Calculated properties

compound  space group  system  theory  remark  result  experiment
HfMn6Sn6  P6/mmm  -  DFT-r2SCAN  -  magnetization M 0.0 μ_B/atom  -
Li2FeW2O8  P-1  -  r2SCAN+U  -  enthalpy of formation -2.2 eV atom⁻¹  -
Ag2HgSnSe2S2  Pc  -  G0W0@r2SCAN (with r2SCAN's spin-orbit coupling added)  -  theoretical spin-orbit-corrected G0W0 minimum direct gap 0.57 eV; theoretical G0W0+SOC direct–fundamental gap difference 0.00 eV  -
Ga2Ti5N3  R-3m  -  DFT-r2SCAN  -  elastic shear modulus 123 GPa; E 301 GPa  -
KCuSe2  Pmmm  (001) face  r2SCAN+rVV10  -  surface formation energy 0.4 J/m2  -
Hg3Te2Br2  I2_13  -  r2SCAN+rVV10  -  enthalpy of formation -0.4 eV atom⁻¹  -
Ga3SiCN3  Pm  -  AFQMC on cohesion (with the RPA's size correction)  -  E_coh (AFQMC) 5.093 eV atom⁻¹; fraction of the cohesive energy due to electron correlation 41 %  -
Na2Se  P6_3/mmc  -  DFT-HSE06  -  theoretical electronic band gap 2.0 eV  -
NbV2O6  P1  -  DFT-r2SCAN  not an altermagnet  current spin polarization along the optimal direction 0.00 %; largest altermagnetic splitting between spin-up and spin-down bands 0.00 eV; average altermagnetic spin splitting 0.000 eV  -
AuAsO4  C2/c  -  AFQMC on cohesion (with the RPA's size correction)  -  E_coh (AFQMC) 3.70 eV atom⁻¹; fraction of the cohesive energy due to electron correlation 64 %  -
Ra3SrN2F2  Cm  -  DFT-r2SCAN  -  crystal density 7.32 g cm⁻³; E_hull (compound itself excluded from the hull) 28 meV per atom; cohesive energy 4.02 eV atom⁻¹  -
NH4CoPO4·6H2O  Pmn21  -  r2SCAN+U+rVV10  not an altermagnet  current spin polarization along the optimal direction 0.00 %; largest altermagnetic splitting between spin-up and spin-down bands 0.00 eV; average altermagnetic spin splitting 0.000 eV  -
Cu2NiTeO6  Ibca  -  r2SCAN+U  -  crystal density 6.24 g cm⁻³; E_hull (compound itself excluded from the hull) 12 meV per atom  -
BeSnP2  I-42d  -  DFT-r2SCAN  -  crystal density 3.96 g cm⁻³; E_hull (compound itself excluded from the hull) 5 meV per atom; cohesive energy 3.75 eV atom⁻¹  -
RbLa(SeO3)2  C2/c  -  r2SCAN+rVV10  -  elastic shear modulus 21 GPa; E 54 GPa  -
KH2PO3S  Cm  -  DFT-r2SCAN  -  incompressibility 26 GPa  -
MgCd2ZnTe4  I-4  -  HSE06+D3  -  enthalpy of formation -0.6 eV atom⁻¹  -
cubic perovskite SrNiO3  -  (211) face  DFT-r2SCAN  -  surface formation energy 0.9 J/m2  -
NdNiC  P4_2/mmc  -  DFT-r2SCAN  -  incompressibility 133 GPa  -
HoMoB4  Pbam  -  DFT-r2SCAN  -  crystal density 8.04 g cm⁻³; E_hull (compound itself excluded from the hull) -43 meV per atom  -
TiFe14Al  Cmmm  -  DFT-r2SCAN  -  magnetization M 2.1 μ_B/atom  -
Bi4GeTe7  P-3m1  -  r2SCAN+rVV10  -  magnetization M 0.0 μ_B/atom  -
Ba3(AsO4)2  R-3m  -  DFT-r2SCAN  -  enthalpy of formation -2.5 eV atom⁻¹  formation enthalpy -3421.7 kJ/mol (298.15 K)
PtSi3P2  P1  -  DFT-HSE06  -  theoretical direct band gap 1.70 eV  -
Mg2MnWO6  R3  transition: Néel  HSE06 fit to orders  -  mean-field T_N from exchange constants fitted to magnetic orderings in HSE06 14 K; Curie-Weiss temperature from HSE06 energy mapping -29 K; HSE06 spin-wave bandwidth from exchange constants fitted to magnetic orderings 2 meV; spin-wave speed c from a spin model fitted to HSE06 energies of magnetic orderings 1.6 km s⁻¹  -
Ni4Ir  I4/m  -  DFT-r2SCAN  -  largest site-resolved magnetic moment 0.82 μ_B; saturation magnetization 0.78 T; modulus of the electron spin polarization P(E_F) 70 %; E(lowest non-FM order) − E(FM) 44 meV per magnetic atom  -
ScTiO  P4/nmm  -  DFT-r2SCAN  -  incompressibility 149 GPa  -
SrZn2As2  P-3m1  (10-12) face  DFT-r2SCAN  -  surface formation energy 0.6 J/m2  -
Ir2Si3  R-3c  -  DFT-r2SCAN  -  enthalpy of formation -0.4 eV atom⁻¹  -
ZnInAsSe  P-4m2  -  r2SCAN+rVV10  -  magnetization M 0.0 μ_B/atom  -
Sb16Te3  R-3m  -  r2SCAN+rVV10  -  crystal density 6.50 g cm⁻³; E_hull (compound itself excluded from the hull) 2 meV per atom; cohesive energy 2.76 eV atom⁻¹; total DOS at the Fermi energy 0.05 per eV per atom  -
Zr3TiO8  I-42m  -  DD-r2SCANH with spin-orbit coupling  -  bandgap difference (lowest direct − fundamental, DD-r2SCANH) 0.10 eV  -